DFT results

Q: What does r2SCAN give for a substitutional Ru impurity at the Al site in GaAl3P4 in P-43m, No. 215 (an ordered alloy) (remark: this charge state isn't settled)?
A: The closest ruthenium–phosphorus distance, charge state -1 is 2.32 Å and the displacement of Ru from the lattice site in charge state -1 is 0.00 Å.